Simulation summary

According to r2SCAN+rVV10 shifted to the HSE06 gap, Ce2OSBr2 (No. 26) has an index of refraction along a at a wavelength of 589 nm of 2.10, a refractive index nb at 589 nm of 2.06 and a c-axis refractive index at 589 nm of 2.13.